{"formula": "Ru(0001) (clean surface)", "case": "tricarbonyl(trimethylenemethane)ruthenium adsorbed on a full inhibitor layer of phenylphosphonic acid (bound by PhPO3H2 → PC6H6O3* + ½ H2; 1.9 per nm²), in-plane cell area 1.57 nm²", "xc": "transition-state theory on optB88-vdW//r2SCAN+rVV10", "remark": "not checked against measurements; with estimated vibrations", "Arrhenius activation energy of molecular desorption (250 °C) [eV]": 0.64, "log10 of the rate constant of molecular desorption in s⁻¹ (150 °C)": 9.9, "log10 of the rate constant of molecular desorption in s⁻¹ (250 °C)": 11.4, "log10 of the rate constant of molecular desorption in s⁻¹ (350 °C)": 12.4}
{"formula": "bare TiN(100)", "case": "bis(ethylcyclopentadienyl)ruthenium adsorbed on a full inhibitor layer of acetone (bound by acetone → C3H5O* + ½ H2; 3.4 per nm²), less one molecule per cell,, 1.78 nm² cell", "xc": "transition-state theory on optB88-vdW//r2SCAN+rVV10", "remark": "not checked against measurements; with estimated vibrations", "Arrhenius activation energy of molecular desorption (250 °C) [eV]": 1.20, "log10 of the rate constant of molecular desorption in s⁻¹ (150 °C)": 3.9, "log10 of the rate constant of molecular desorption in s⁻¹ (250 °C)": 6.6, "log10 of the rate constant of molecular desorption in s⁻¹ (350 °C)": 8.5}
{"formula": "bare Co(0001)", "case": "tricarbonyl(1,3-cyclohexadiene)ruthenium adsorbed, 0.84 nm² cell", "xc": "transition-state theory on rev-vdW-DF2//r2SCAN+rVV10", "remark": "this method missed its lab check on desorption", "Arrhenius activation energy of molecular desorption (250 °C) [eV]": 2.58, "log10 of the rate constant of molecular desorption in s⁻¹ (150 °C)": -10.4, "log10 of the rate constant of molecular desorption in s⁻¹ (250 °C)": -4.5, "log10 of the rate constant of molecular desorption in s⁻¹ (350 °C)": -0.5, "log10 of the rate constant of molecular desorption in s⁻¹ (450 °C)": 2.4}
{"formula": "dehydrated a-SiO₂ (1.4 free OH nm⁻², strained and exposed Si)", "case": "bis(ethylcyclopentadienyl)ruthenium adsorbed on a full inhibitor layer of aniline (bound by aniline → C6H6N* + H*; 1.4 per nm²), in-plane cell area 1.45 nm²", "xc": "transition-state theory on r2SCAN+rVV10", "remark": "not checked against measurements; one patch of a glass that a learned potential made; the slab has a lower form; with estimated vibrations", "Arrhenius activation energy of molecular desorption (250 °C) [eV]": 0.85, "log10 of the prefactor of molecular desorption in s⁻¹ (250 °C)": 18.2, "log10 of the rate constant of molecular desorption in s⁻¹ (150 °C)": 8.1, "log10 of the rate constant of molecular desorption in s⁻¹ (250 °C)": 10.0, "log10 of the rate constant of molecular desorption in s⁻¹ (350 °C)": 11.3}
{"formula": "amorphous HfO₂ film surface with an areal OH density of 6.7/nm²", "case": "(cyclopentadienyl)indium adsorbed, in-plane cell area 1.19 nm²", "xc": "transition-state theory on HSE06-D3(BJ)//r2SCAN+rVV10", "remark": "not checked against measurements; one patch of a glass that a learned potential made", "Arrhenius activation energy of molecular desorption (250 °C) [eV]": 0.92, "log10 of the rate constant of molecular desorption in s⁻¹ (150 °C)": 4.9, "log10 of the rate constant of molecular desorption in s⁻¹ (250 °C)": 7.0, "log10 of the rate constant of molecular desorption in s⁻¹ (350 °C)": 8.5, "log10 of the rate constant of molecular desorption in s⁻¹ (450 °C)": 9.4}
{"formula": "Mo(110) (clean surface)", "case": "MoCl5 adsorbed on a full inhibitor layer of FC6H4NH2 (bound by FC6H4NH2 → C6H5NF* + ½ H2; 2.6 per nm²), less one molecule per cell,, in-plane cell area 1.54 nm²", "xc": "transition-state theory on rev-vdW-DF2//r2SCAN+rVV10", "remark": "not checked against measurements; its electronic state is in doubt; with estimated vibrations", "Arrhenius activation energy of molecular desorption (400 °C) [eV]": 4.62, "log10 of the rate constant of molecular desorption in s⁻¹ (250 °C)": -26.4, "log10 of the rate constant of molecular desorption in s⁻¹ (400 °C)": -16.5, "log10 of the rate constant of molecular desorption in s⁻¹ (550 °C)": -10.2}
{"formula": "W(110) (clean surface)", "case": "(tert-butylimido)tris(dimethylamido)tantalum adsorbed on a full inhibitor layer of aniline (bound by aniline → C6H6N* + ½ H2; 2.7 per nm²), in-plane cell area 1.48 nm²", "xc": "transition-state theory on optB88-vdW//r2SCAN+rVV10", "remark": "not checked against measurements; with estimated vibrations", "Arrhenius activation energy of molecular desorption (250 °C) [eV]": 1.07, "log10 of the rate constant of molecular desorption in s⁻¹ (150 °C)": 7.0, "log10 of the rate constant of molecular desorption in s⁻¹ (250 °C)": 9.5, "log10 of the rate constant of molecular desorption in s⁻¹ (350 °C)": 11.1}
{"formula": "amorphous Si₃N₄ with 4.3 NH₂ and 4.3 NH per 100 Å² of surface", "case": "tetrakis(dimethylamido)hafnium adsorbed on a full inhibitor layer of pinacolborane (bound by HBpin + H* → BC6H12O2* + H2; 1.7 per nm²), less one molecule per cell,, in-plane cell area 1.16 nm²", "xc": "transition-state theory on r2SCAN+rVV10", "remark": "not checked against measurements; crowded by its periodic images; one patch of a glass that a learned potential made; the slab has a lower form; with estimated vibrations", "Arrhenius activation energy of molecular desorption (250 °C) [eV]": 1.23, "log10 of the prefactor of molecular desorption in s⁻¹ (250 °C)": 24.7, "log10 of the rate constant of molecular desorption in s⁻¹ (150 °C)": 10.1, "log10 of the rate constant of molecular desorption in s⁻¹ (250 °C)": 12.9}
{"formula": "hydroxylated monoclinic ZrO2(-111), with 4.5 bridging OH per nm², carrying the product of O-H* + Mo(NtBu)2(NMe2)2 → O-Mo(NtBu)2(NMe2)* + HNMe2", "case": "H2 adsorbed, 1.33 nm² cell", "xc": "transition-state theory on HSE06-D3(BJ)//r2SCAN+rVV10", "remark": "not checked against measurements", "Arrhenius activation energy of molecular desorption (250 °C) [eV]": 0.03, "log10 of the rate constant of molecular desorption in s⁻¹ (150 °C)": 12.6, "log10 of the rate constant of molecular desorption in s⁻¹ (250 °C)": 12.7, "log10 of the rate constant of molecular desorption in s⁻¹ (350 °C)": 12.7, "log10 of the rate constant of molecular desorption in s⁻¹ (450 °C)": 12.7}
{"formula": "hydroxylated hexagonal La₂O₃(0001) slab with a surface OH concentration of 10.0 nm⁻²", "case": "bis(ethylcyclopentadienyl)ruthenium adsorbed on a full inhibitor layer of butanethiol (bound by BuSH + OH* → C4H9S* + H2O; 5.8 per nm²), less one molecule per cell,, in-plane cell area 1.20 nm²", "xc": "transition-state theory on r2SCAN+rVV10", "remark": "not checked against measurements; the slab has a lower form; the surface has many forms, and lower ones may exist; with estimated vibrations", "Arrhenius activation energy of molecular desorption (250 °C) [eV]": 0.69, "log10 of the prefactor of molecular desorption in s⁻¹ (250 °C)": 18.2, "log10 of the rate constant of molecular desorption in s⁻¹ (150 °C)": 10.0, "log10 of the rate constant of molecular desorption in s⁻¹ (250 °C)": 11.6, "log10 of the rate constant of molecular desorption in s⁻¹ (350 °C)": 12.7}
{"formula": "model of the native oxide film on cobalt, wurtzite CoO(0001) with bridging OH at a surface density of 5.7 nm⁻²", "case": "H2O adsorbed on a full inhibitor layer of 3-hexyne (bound by hexyne + H* → C6H11*; 2.8 per nm²), in-plane cell area 1.40 nm²", "xc": "transition-state theory on rev-vdW-DF2//r2SCAN+rVV10", "remark": "r2SCAN+rVV10 missed its lab check on layers' densities and losses; includes a rearrangement of the surface; this method nearly closes the oxide's gap", "Arrhenius activation energy of molecular desorption (250 °C) [eV]": 0.63, "log10 of the rate constant of molecular desorption in s⁻¹ (150 °C)": 9.6, "log10 of the rate constant of molecular desorption in s⁻¹ (250 °C)": 11.1, "log10 of the rate constant of molecular desorption in s⁻¹ (350 °C)": 12.1, "log10 of the rate constant of molecular desorption in s⁻¹ (450 °C)": 12.7}
{"formula": "a-WO₃ with 4.1 OH/nm² (W native oxide model)", "case": "HfCl4 adsorbed on a full inhibitor layer of butylphosphonic acid (bound by BuPO3H2 + OH* → PC4H10O3* + H2O; 1.4 per nm²), in-plane cell area 1.46 nm²", "xc": "transition-state theory on optB88-vdW//r2SCAN+rVV10", "remark": "not checked against measurements; one patch of a glass that a learned potential made; the adsorbed precursor has a lower state, perhaps behind a barrier; with estimated vibrations", "Arrhenius activation energy of molecular desorption (250 °C) [eV]": 1.17, "log10 of the rate constant of molecular desorption in s⁻¹ (150 °C)": 3.5, "log10 of the rate constant of molecular desorption in s⁻¹ (250 °C)": 6.2, "log10 of the rate constant of molecular desorption in s⁻¹ (350 °C)": 8.0}